DFT results

InGaZnO4 in P2/m, interstitial O, Ga and Zn ordered in rows, charge +1, spin 1/2, about Cs symmetry, nucleus: O with 1 O at 1.31 Å, 1 Ga at 2.04 Å and 1 In at 2.31 Å, part of the defect and with the most spin by DD-PBE0 on HSE06 geometries (remark: the state is in doubt; the sign means little, as η is near 1) → ¹⁷O NQCC -12.9 MHz
gas-phase reaction Ge(dmamp)2 + HF → GeF(dmamp) + Hdmamp, dmamp: 1-dimethylamino-2-methyl-2-propoxo by PBE0-D3(BJ) (remark: not checked against measurements) → heat of reaction at 298 K (ΔH, negative if exothermic) -32.3 kJ mol⁻¹, ΔrS(298 K, 1 bar) 61 J/(mol K)
amorphous SiO2 with 2.1 OSiMe3 and 2.1 OH per nm², Ru atom (in O4Ru; bonded to 4 O) of reacted RuO4 (turned into CH3O4Ru (with CH3 from the slab, on Si)), areal coverage of 0.69 per square nanometer by r²SCAN ΔSCF on r²SCAN+rVV10 geometries (remark: its lab check passed, but had no case like this; one small patch, and a learned potential made the glass; the surface is metastable, as it has a lower form; its calibration, in a metal, may not carry over; other products may be lower; less sure, as electrons probably drifted into a level that the hole pulls down; functionals disagree widely; less sure for a transition metal in a compound) → Ru 3d5/2 XPS binding energy referred to the vacuum level of the surface before adsorption and calibrated to a single measured peak 290.65 eV
B₆Rh₈Sr₃ in Fmmm, orthorhombic, r²SCAN geometry, a < b < c setting by LAK → G/A (ballistic) across (001) 0.300 ×10¹⁵ S/m², G/A (ballistic) across (100) 0.333 ×10¹⁵ S/m², G/A (ballistic) across (010) 0.289 ×10¹⁵ S/m², G/A (ballistic) across (110) 0.320 ×10¹⁵ S/m², G/A (ballistic) across (101) 0.341 ×10¹⁵ S/m², G/A (ballistic) across (011) 0.326 ×10¹⁵ S/m²
clean Ru(0001), Ti atom (bonded to 4 Cl, and to Ru of the surface) of intact adsorbed TiCl4, areal coverage of 0.99 per square nanometer by r²SCAN on r²SCAN+rVV10 geometries → Bader charge on Ti in the ground state 1.61 e, Bader charge on core-ionised Ti, counting the hole's positive charge 1.28 e, extra electrons in the adsorbate's Bader volumes with the core hole relative to the ground state (overestimate of charge transfer) 1.20
clean (100)-oriented TiN surface, (1-ethyl-1,4-cyclohexadiene)(ethylbenzene)ruthenium adsorbed on a full inhibitor layer of pyridine (bound by pyridine → C5H4N* + ½ H2; 4.5 per nm²), 1.78 nm² surface unit cell, gas-phase pressure of 10 Pa by transition-state theory on r²SCAN+rVV10 (remark: not checked against measurements; its electronic state is in doubt; with estimated vibrations) → log10 of the equilibrium fractional coverage of the molecular (non-dissociated) precursor state at 250 °C, ignoring its reactions -9.7
4H-SiC in P63mc, Mn on Si's site, on the quasi-cubic site of Si, net spin 3 μB at charge 0 and 4 μB at charge -1 by r²SCAN + one-dimensional multiphonon theory with HSE06 coupling (remark: the carrier changes its orbital on the way; from an extrapolated curve; other routes probably dominate; such values missed their lab check badly, and real capture can be far faster) → direct non-radiative multiphonon capture cross-section for electrons at room temperature, defect initially in charge state 0 1.4e-18 cm², σ_p(T = 300 K) for direct multiphonon capture of a hole at a defect of charge -1 1.2e-18 cm²
amorphous phase of In-Ga-Zn-O with 1:3:6 cation stoichiometry, H atom (of a hydroxyl; nearest O at 1.028 and 1.52 Å; its O has Zn at 2.04 Å (which has 5 O), Zn at 2.09 Å (4 O), In at 2.15 Å (6 O)) at interstitial H (charge +1; as a hydroxyl; nearest metals Zn at 2.5 Å, Zn at 2.7 Å, In at 2.7 Å, Zn at 2.7 Å and Ga at 2.8 Å) by LAK on r²SCAN geometries (remark: such values missed their lab check, which had only other elements; a learned potential made the glass; includes a lasting rearrangement of the glass) → C_Q(²H) 0.134 MHz, electric-field-gradient (EFG) asymmetry η 0.09
reaction Ir(EtCp)(cod)* + O* → Ir(cyclo[CCH2CH2CHCHCH2CH2CH])(EtCp)* + OH* on Ir(111), cod: 1,5-cyclooctadiene by r²SCAN+rVV10//rev-vdW-DF2 (remark: this method puts whole depositions too far uphill) → reaction energy with each species adsorbed separately -2.71 eV
5-cation-layer free-standing (110) slab of α-PbO₂-structured GeO₂ (Pbcn), orientation given in the axes of a 4.3 × 5.3 × 4.8 Å cell, both faces clean by one-shot HSE06 on r²SCAN+rVV10 orbitals and geometries (remark: this method missed its lab check; the k-mesh can miss a band edge) → mean bulk-based ionization potential (IP) of the top and bottom surfaces 9.18 eV
clean W(110), surface W atom (bonded to 10 W, and to Mo of the adsorbate; 0.1 Å below the adsorbate-free surface's top heavy atom) beside intact adsorbed MoO2Cl2, areal coverage of 0.88 per square nanometer by PBEsol ΔSCF on r²SCAN+rVV10 geometries (remark: its lab check passed, but had no case like this; partly dissociated, with a bond stretched by over 18%; at best metastable, as a reacted form is lower) → binding energy of the W 4f7/2 photoemission line (zero at the Fermi level, calibrated using one measured line) 30.79 eV, W 4f7/2 chemical shift referenced to the substrate's own W 4f7/2 line -0.60 eV
amorphous phase of In-Ga-Zn-O with 1:1:2 cation stoichiometry, O atom (bonded to 1 In, 1 Ga and 1 Zn; 3.12 Å from the defect) at interstitial H (charge +1; as a hydroxyl; nearest metals Zn at 2.3 Å, Ga at 2.4 Å, Ga at 2.7 Å, Zn at 2.9 Å and Zn at 3.1 Å) by r2SCAN (remark: such values missed their lab check; a learned potential made the glass; includes a lasting rearrangement of the glass) → ¹⁷O quadrupolar coupling constant C_Q 4.18 MHz, electric-field-gradient (EFG) asymmetry η 0.71
gaseous TiOF2⁺, doublet, cation of: difluorooxotitanium by ωB97X-D3(BJ) → harmonic wave number ν̃ of vibration 1 of 6 in order of increasing energy 118 cm^-1, harmonic wave number ν̃ of vibration 2 of 6 in order of increasing energy 193 cm^-1, harmonic wave number ν̃ of vibration 3 of 6 in order of increasing energy 198 cm^-1, harmonic wave number ν̃ of vibration 4 of 6 in order of increasing energy 796 cm^-1, harmonic wave number ν̃ of vibration 5 of 6 in order of increasing energy 872 cm^-1, harmonic wave number ν̃ of vibration 6 of 6 in order of increasing energy 909 cm^-1
gas-phase reaction Al(CH2CHCH2)(C2H5)2 → Al(CH2CHCH2)(C2H5) + C2H5 by a collision-limit estimate on ωB97M(2)//PBE0-D3(BJ) with Lindemann falloff (remark: not checked against measurements) → log k upper limit (base 10, k in s⁻¹) at 300 °C and 100 Pa N₂ -9.1
RhScSi in Pnma, orthorhombic, r²SCAN geometry, b < a < c setting by HSE06 → G/A (ballistic) across (111) 0.249 ×10¹⁵ S/m²
amorphous phase of In-Ga-Zn-O with 2:3:1 cation stoichiometry, Ga atom (bonded to 4 O; 2.76 Å from the defect) at interstitial H (charge -1; as H on metal; nearest metals Ga at 1.8 Å, In at 2.0 Å, Ga at 2.8 Å, Ga at 3.0 Å and Ga at 3.2 Å) by r2SCAN (remark: such values missed their lab check; a learned potential made the glass; usually not the lowest form at this charge) → ⁷¹Ga quadrupole coupling constant (C_Q) 18.9 MHz, electric-field-gradient (EFG) asymmetry η 0.63
gas-phase ion-pair formation e⁻ + SnEtCl2 → SnCl2⁻ + C2H5⁺ + e⁻ by B2GP-PLYP-D3(BJ)//ωB97X-D3(BJ) (remark: not checked against measurements) → E_th (thermochemical, 0 K) 7.33 eV
one added water molecule (whole or as two hydroxyls) in amorphous Ga-Zn oxide (Ga:Zn = 5:1), at a site beside a void where it rests at charge 0 as two hydroxyls, with O bonded to Ga at 1.90 Å, Ga at 1.93 Å, Zn at 2.18 Å, and O bonded to Ga at 1.89 Å, Fermi level at the conduction band minimum, against water vapour by HSE06 (remark: a learned potential made the glass; not checked against measurements, and a related check on crystals missed; without dispersion; one site in one model; includes a lasting rearrangement of the glass) → charged-state formation energy (q = 0) -0.60 eV
chlorine-terminated Si(001)-2×1 surface, reaction GeCl2(g) + Cl* → GeCl3* (insertion in a surface bond) at a surface Ge atom next to Si, slab area 2.36 nm² per cell by HSE06-D3(BJ)//r²SCAN+rVV10 (remark: its k-points omit Γ, so the gap may be too wide) → theoretical gap between the highest occupied and lowest unoccupied levels of the unreacted thin slab (surface states included) 2.29 eV, position of the slab's highest filled level on the vacuum scale prior to the reaction step -6.72 eV, vacuum-aligned lowest empty level of the slab before the surface reaction -4.42 eV, theoretical energy gap of the thin slab including surface states at the reaction's saddle point 2.02 eV, theoretical E_gap (thin slab, incl. surface states, products adsorbed) 2.30 eV
wurtzite aluminum nitride, vacant aluminum site neighboring a carbon-for-nitrogen substitution, charge -1, spin 1/2, about Cs symmetry, nucleus: N with 4 Al at 1.88 to 1.90 Å, 2.91 Å from the atom with the most spin, mean of 2 alike by r²SCAN on HSE06 geometries (remark: this charge is never the stable one) → ¹⁴N nuclear quadrupole coupling constant -0.05 MHz, Voronoi spin population of the atom 0.038 electrons
amorphous HfO2 with 6.7 OH per nm², Cl atom (bonded to Zr, and to Hf of the surface; Cl-Zr 2.57 Å, Cl-surface Hf 2.62 Å) of intact adsorbed ZrCl4, coverage 0.84 per nm² by PBEsol ΔSCF on r²SCAN+rVV10 geometries (remark: its lab check passed, but had no case like this; one small patch, and a learned potential made the glass; a bond of the surface opens) → Cl 2p3/2 XPS binding energy referred to the vacuum level of the surface before adsorption and calibrated to a single measured peak 203.36 eV
alpha-alumina in R-3c, rhombohedral, nitrogen interstitial, charge 0, spin 1/2, about C1 symmetry, nucleus: O with 4 Al at 1.83 to 2.08 Å, 2.35 Å from the atom with the most spin by DD-PBE0 on HSE06 geometries → isotropic ¹⁷O hyperfine constant A_iso -16.4 MHz, axial component of the ¹⁷O hyperfine tensor, (A∥ − A_iso)/2 -5.29 MHz, Voronoi spin population of the atom 0.028 electrons
the gas-phase dissociative ionization e⁻ + InMe(OAc) → InMe + OAc⁺ (rearranged) + 2 e⁻ by B2GP-PLYP-D3(BJ)//ωB97X-D3(BJ) (remark: not checked against measurements) → E_th (thermochemical, 0 K) 10.47 eV
clean Si(111)-2×2 with adatoms, band of the Si-B stretch of BH2 bonded to Si (mixed with the motion of the slab's own bonds; one mode per cell) at the reacting site after the step BH3(g) → BH2* + H* (at an adatom and the nearest rest atom (bare Si and bare Si)), supercell cross-section 1.5 nm² by PBEsol (remark: the product may have lower forms) → band position (harmonic approximation) 694 cm^-1
NH₃-aided aqueous reaction of water with the SiGe model cluster GeH₂(SiH₃)-SiH₃ that breaks the Ge–Si bond, with 3 extra water molecules treated explicitly, 1 mol L⁻¹ etchant, direct pathway involving no adduct by ωB97M-V/SMD//B3LYP-D4 (remark: this method missed its lab check; no saddle was found, so a constrained structure stands in for it) → free energy of TS1 with respect to the isolated reactants at 25 °C (Ge–O bond forming, Ge–Si bond breaking, hydrogen transfer) 153.9 kJ mol⁻¹
diamond (carbon), zinc at a substitutional site, defect density 1e20 cm-3, +1 charge state, 3 unpaired spins, electron-phonon scattering not included by PBEsol (partly with r²SCAN force constants) + T-matrix and Boltzmann transport (remark: the same calculation in r2SCAN missed its lab check on dopants that give free carriers; leaves out scattering by the defect's spin or reorientation; from a small supercell, whose images affect the defect strongly) → average phonon-defect scattering rate at 4 THz due to force-constant changes only 0.27 ns⁻¹, average phonon-defect scattering rate at 6 THz due to force-constant changes only 1.5 ns⁻¹, average phonon-defect scattering rate at 8 THz due to force-constant changes only 5.6 ns⁻¹, average phonon-defect scattering rate at 12 THz due to force-constant changes only 110 ns⁻¹, average phonon-defect scattering rate at 16 THz due to force-constant changes only 140 ns⁻¹, average phonon-defect scattering rate at 24 THz due to force-constant changes only 86 ns⁻¹
clean Mo(110), reaction [C5H7O2]* + MoO2Br2 → Br* + [C5H7O2]MoO2Br* at a full inhibitor layer of acetylacetone (enol) (bound by Hacac → C5H7O2* + ½ H2; 3.3 per nm²), simulation cell cross-section 1.54 nm² by optB88-vdW//r²SCAN+rVV10 (remark: not checked against measurements; from a constrained structure, not a true saddle; the adsorbed precursor is ionized, so this holds only at about one per cell; the true top may be higher) → energy barrier with respect to the adsorbed state 1.29 eV
gas-phase reaction Si(tBu)Cl3 → SiCl3 + tBu by a collision-limit estimate on PBE0-D3(BJ) (remark: not checked against measurements) → log10(k∞,max/s⁻¹) at 200 °C -16.2, log10(k∞,max/s⁻¹) at 300 °C -9.8, log10(k∞,max/s⁻¹) at 400 °C -5.3
the aqueous cleavage of the Si-H bond of Si(SiH3)3-H (a cluster model of silicon) by NH3, 3 further explicit waters, etchant at 1 mol/L, an alternative to the lowest path found, direct path with no adduct by ωB97M-V/SMD//B3LYP-D4 (remark: this method missed its lab check) → effective activation Gibbs energy at 25 °C (maximum rise above the lowest preceding minimum, reactants included) 164.0 kJ mol⁻¹
gaseous CrO2H2, name: dihydridodioxochromium by ωB97X-D3(BJ) → ZPE 0.580 eV, lowest harmonic vibrational frequency 412 cm^-1, ω_max (harmonic) 2022 cm^-1
polar orthorhombic (Pca21) Hf₀.₅Zr₀.₅O₂ with Co on 9.38% of the cation sites and compensating vacancies on 4.69% of the O sites, σ = 0, single SQS configuration, Zr₁₅Hf₁₄Co₃O₆₁ by HSE06 (remark: not checked against measurements) → direction-averaged optical permittivity 4.47
zinc-blende InP in F-43m, Na migration by the interstitial mechanism, path: the lowest for long-range travel, charge +1 by PBEsol → E_mig 0.84 eV